- Ca<sub>15</sub>FeS<sub>16</sub> (#139): DFT (r2SCAN) modulus of rigidity 43 GPa, E 104 GPa